Simulation summary

compound, space group, case, method, result
(101)-oriented Al₂SiO surface, I4̄2d, "outermost layer a half layer of Al, subsurface O", r2SCAN, work function 4.10 eV
Ag₂GeTe₂S, Cmc2₁, "F substitutional on Te (FTe), under the most favorable growth conditions for the defect", r2SCAN+rVV10 with HSE06 band edges, formation energy with Fermi level in mid gap 0.94 eV
I-Cu2WS4, I-42m, Co on Cu's site, HSE06, transition level above valence band (+1/0) 0.26 eV; transition level below conduction band (+1/0) 2.07 eV
BiGeTe₃, P3̄1m, "N substitutional on Te (NTe), under the most favorable growth conditions for the defect", r2SCAN+rVV10 with HSE06 band edges, formation energy with Fermi level in mid gap 2.70 eV
Cu₃PSe₃S, Cm, H interstitial defect (Hᵢ), r2SCAN with HSE06 band edges, transition level above valence band (+1/-1) 0.51 eV; transition level below conduction band (+1/-1) 0.62 eV
ZnIn₂Te₃Se, P1, "Sn substitutional on In (SnIn), 1a position with (x, y, z) = (0.24, 0.76, 0.48)", r2SCAN+rVV10 with HSE06 band edges, emission width at 300 K (hole capture at charge 0) 0.32 eV
Rb4Th2(P2Se6)3, P-1, "Cl on Se's site, site 2i at 0.27 0.03 0.98, in the growth that favours it most", r2SCAN+rVV10 with HSE06 band edges, formation energy with Fermi level in mid gap 1.20 eV
(010)-oriented BaCrF₅ surface, P2₁2₁2₁, "outermost layer F, subsurface 2 F", r2SCAN+U, filled surface states above valence top 0.54 eV; empty surface states below conduction bottom 1.00 eV; tensile surface stress averaged over directions 0.7 N/m
β-Ga₂O₃, C2/m, Zr-Sn pair (ZrGa–SnGa), r2SCAN, binding energy (positive if they attract) (Sn_Ga(+1) + Zr_Ga(+1) → Sn_Ga–Zr_Ga(+2)) -0.40 eV
(0001)-oriented MnSb₂O₆ surface, P3̄1m, "outermost layer a half layer of Mn, subsurface 3 O, from the bulk band edges", r2SCAN+U, ionization potential 6.61 eV
Sc₄C₃, I4̄3d, -, r2SCAN, energy above hull 0.0 meV/atom; cohesive energy 6.21 eV/atom; density 3.84 g/cm³
MgIn2N2, R-3m, "(0001) surface, ending in In over N, from the bulk band edges", r2SCAN, ionization potential 5.18 eV
(100)-oriented K₂FeP₂O₇ surface, P4̄2₁m, "outermost layer O, subsurface K", r2SCAN+U, empty surface states below conduction bottom 0.30 eV; tensile surface stress averaged over directions 0.6 N/m
(0001)-oriented SrAgGa surface, P6̄m2, "outermost layer a half layer of Sr, subsurface AgGa", r2SCAN, surface energy 0.84 J/m2
(100)-oriented LaCrSb₃ surface, Pbcm, "outermost layer 1.5 Sb (out of 2 Sb), subsurface La and, on the other side, outermost layer 0.5 Sb (out of 2 Sb), subsurface La", r2SCAN+rVV10, mean surface energy 1.03 J/m²; mean tensile surface stress averaged over directions 0.3 N/m
chalcopyrite Ga2AsP, I-42d, "neutral Ga vacancy, Ga-rich", r2SCAN, formation energy 4.23 eV